DFT results

1. aqueous cleavage of the Hf-O bond of Hf(OH)3-OZr(OH)3 (a cluster model of doped or mixed HfO2) by HF2⁻, 3 additional explicit water molecules, 1 M etchant, pathway in which the metal first binds the incoming group: ωB97M-V/SMD//B3LYP-D4 (remark: this method missed its lab check; the metal has fewer neighbors than in many solids, so may react far more easily than its film; the metal may hold too few waters; ωB97M-V's barriers on metals are below measured ones; forms with a further bridge, which can be much lower, were left out) ΔG‡ at 25 °C (maximum rise in G from the reactants or any prior minimum) 58.2 kJ mol⁻¹, log10 of the reaction rate per bond in 1/s from the Eyring equation at 25 °C with 1 M etchant 2.6
2. amorphous HfO2 with 6.7 OH per nm², isopropoxodimethylaluminium adsorbed, 1.19 nm² cell, gas at 10 Pa: transition-state theory on HSE06-D3(BJ)//r2SCAN+rVV10 (remark: not checked against measurements; includes a rearrangement of the surface; one patch of a glass that a learned potential made) log10 θeq of the intact molecule at 250 °C, neglecting reactions 0.0
3. Si₂N₂O glass, reaction Si-O + HCl → Si-Cl + H-O of one molecule with one Si-O bond, at a typical Si–O–Si linkage of 126°, breaking bond 1.64 Å, target Si bonded to 1 O and 3 N, leaving O to 2 Si: rev-vdW-DF2 on r2SCAN+rVV10 geometries (remark: not checked against measurements; a learned potential made the glass) ΔE(free molecule + empty glass → pre-reaction complex) 0.01 eV
4. clean W(110) surface, reaction Mo(PhEt)2 → C16H19Mo* + H* (by C-H scission; Mo(PhEt)2 = bis(ethylbenzene)molybdenum) at a full inhibitor layer of acetylacetone (enol) (bound by Hacac → C5H7O2* + ½ H2; 2.7 per nm²), 1.48 nm² surface unit cell: rev-vdW-DF2//r2SCAN+rVV10 (remark: not checked against measurements; an unconfirmed saddle) transition-state energy relative to the separated reactants 1.26 eV, reaction barrier from the adsorbed state 1.91 eV, transition-state energy difference between the inhibited and uninhibited surfaces (inhibited − uninhibited, each at its best site) 4.51 eV
5. decomposition of CH₃C* to CH₂C* and H* on the Sc/Si-terminated (010) surface of ScSi indexed with c < a < b: harmonic transition-state theory on rev-vdW-DF2 (remark: this method missed its lab check on barriers) log10 of the forward rate coefficient in s⁻¹ at 200 °C 5.5, log10 of the forward rate coefficient in s⁻¹ at 300 °C 6.9, log10 of the forward rate coefficient in s⁻¹ at 400 °C 7.9, log10 of the reverse reaction rate per site in s⁻¹ at unit coverages and 300 °C 5.8
6. gas-phase dissociation Ir(iPr-amd)(CO) → Ir(CO) + iPr-amd, iPr-amd: N,N'-diisopropylacetamidinato: ωB97M-V//ωB97X-D3(BJ) (remark: not checked against measurements) BDE at 0 K 3.60 eV
7. lutetium monosilicide (LuSi) [Cmcm], vacant Lu site (Vac_{Lu}): r2SCAN meta-GGA (remark: not checked against measurements) activation volume of migration along the c axis 5.9 Å³, Vineyard attempt frequency along c 8.9 THz, modulus of the saddle-point imaginary phonon frequency for c-axis migration 2.0 THz
8. amorphous multicomponent oxide with In, Ga and Zn cations in a mole ratio of 2:1:1, O atom (neighbours Ga at 1.90 Å (which has 4 O), In at 2.11 Å (4 O), In at 2.17 Å (5 O); 2.44 Å from the defect) at an O vacancy (charge +1; the missing O was bonded to 3 In and 1 Zn; nearest metals In at 2.1 Å, Zn at 2.2 Å, In at 2.3 Å, In at 2.5 Å and Ga at 3.3 Å): HSE06 on r2SCAN geometries (remark: not checked against measurements; a learned potential made the glass; it may ionize in a larger cell; this form is never the stable one in HSE06) ¹⁷O a_iso -108 MHz, smallest-magnitude principal value of the ¹⁷O hyperfine tensor -102 MHz, principal value of A(¹⁷O) with the second-largest magnitude -103 MHz, ¹⁷O HFC tensor principal value of greatest magnitude -118 MHz
9. rutile TiO2 with 2 Pb for Ti and 2 O vacancies in 8 formula units, lowest arrangement found, stress-free, space group Cm, the ideal rutile cell's axes a ≤ b: DFT (PBEsol) (remark: not checked against measurements; the rutile cell is probably only metastable; the rutile cell is partly reconstructed) a-axis length 4.636 angstrom, lattice parameter b 4.636 angstrom, cell parameter along the c axis 3.042 angstrom, volume per formula unit 32.64 Å³, maximum deviation of the cell angles from 90° 3.1 deg
10. gas-phase reaction Si(NMe2)4 → Si(NMe2)3 + NMe2: a collision-limit estimate on ωB97M(2)//PBE0-D3(BJ) (remark: not checked against measurements) upper bound on log10(k∞/s⁻¹) at 200 °C -24.8, upper bound on log10(k∞/s⁻¹) at 300 °C -16.8, upper bound on log10(k∞/s⁻¹) at 400 °C -11.1
11. CH₃-terminated amorphous SiO₂ (4.1 Si-CH₃ nm⁻²), C atom (bonded to 2 N, and to Si of the surface) of intact adsorbed 1,3-dimethylimidazol-2-ylidene, coverage = 0.69/nm2: HSE06 ΔSCF on r2SCAN+rVV10 geometries (remark: its lab check passed, but had no case like this; one small patch, and a learned potential made the glass) C 1s BE (vs. E_vac of the adsorbate-free surface, one-point calibration to experiment) 291.61 eV
12. Σ13 (31-40)[0001] symmetric tilt grain boundary in hcp Re: RPBE (remark: not checked against measurements; the cut leaves faces that lie above the crystal's plain ones) work of separation 4.86 J/m2
13. the asymmetric 44.4° grain boundary (1 -11 5)/(-1 -1 1) (Σ21) in bcc Mo: r2SCAN meta-GGA interfacial excess volume per unit area 0.25 angstrom, min. Mo-Mo interatomic distance, d_min 2.44 angstrom
14. intermediate in the aqueous cleavage of the Zn-O bond of Zn(OH)(H2O)2-OZn(OH)(H2O)2 (a cluster model of an oxide of In, Ga, Zn or Sn, such as IGZO or ITO) by NH2OH (by its O), 3 further explicit waters, etchant at 1 mol/L, a path on which the metal first binds the new group; at this point: with the bond whole and a new group other than water on the metal: B3LYP-D4/C-PCM Zn-O bond distance (bond to the leaving group) 1.966 angstrom
15. Cu₃Pd intermetallic [Pm3̄m], superlattice intrinsic stacking fault (SISF) on (111), one half-crystal displaced by 1/3[1̄1̄2] relative to the other: r2SCAN meta-GGA (remark: rough) dilatation normal to the fault plane -0.02 angstrom
16. fluorinated (111)-oriented slab of bixbyite In₂O₃ with 3.4 × 10¹⁴ fluorine atoms per cm², ligand transfer F* + SiHCl(CH3)2 → H* + SiFCl(CH3)2, which hands H to a top In atom (originally bonded to 3 O and 3 F), surface unit cell of 1.78 nm²: HSE06-D3(BJ)//r2SCAN+rVV10 (remark: r2SCAN+rVV10 missed its lab check on barriers) energy barrier from the adsorbed state 0.89 eV, transition-state energy relative to the separated reactants 0.31 eV, ETS − E_products(ads) 0.92 eV, overall activation energy with desorption included, taken as the largest climb from any state to a later one 0.89 eV